Calculated properties

* Ni3Co4Ga (P4/mmm): r²SCAN+SOC mean density of states in a window of roughly ±0.2 eV centred on E_F 0.819 states/eV per atom, highest spin moment of any atom 1.843 Bohr magnetons, magnitude of the largest atomic orbital magnetic moment 0.076 Bohr magnetons
* orthorhombic V-Fe-Co-Pd compound VFeCoPd (Pmmm): DFT-LDA (remark: doubtful) mean density of states in a window of roughly ±0.2 eV centred on E_F 0.654 states/eV per atom, mean magnitude of the group velocity on the Fermi surface 2.853 10⁵ m/s, spin polarisation near the Fermi level -52.16 %, highest spin moment of any atom 1.876 Bohr magnetons
* hexagonal erbium silver silicide (ErAgSi) (P-62m): GGA-PBEsol mean density of states in a window of roughly ±0.2 eV centred on E_F 2.519 states/eV per atom, spin polarisation near the Fermi level -86.20 %, highest spin moment of any atom 2.570 Bohr magnetons
* trigonal Nb-Cr-Mo compound Nb2Cr3Mo4 (P-3m1): TM mean density of states in a window of roughly ±0.2 eV centred on E_F 0.572 states/eV per atom
* tetragonal Mo-Au compound Mo2Au (I4/mmm), at 15 GPa: mBEEF mean density of states in a window of roughly ±0.2 eV centred on E_F 0.621 states/eV per atom, mean magnitude of the group velocity on the Fermi surface 6.138 10⁵ m/s
* monoclinic ordered Pd2In0.5Ga2.5 (Cm): r2SCAN meta-GGA mean density of states in a window of roughly ±0.2 eV centred on E_F 0.253 states/eV per atom
* rhombohedral copper silver iridium bromide (CuAgIrBr6) (R3), +2.4% biaxial strain in the (0001) plane: optB88-vdW mean density of states in a window of roughly ±0.2 eV centred on E_F 0.941 states/eV per atom
* orthorhombic Y-Ag-Al compound Y4AgAl3 (Pmm2): BEEF-vdW mean density of states in a window of roughly ±0.2 eV centred on E_F 1.016 states/eV per atom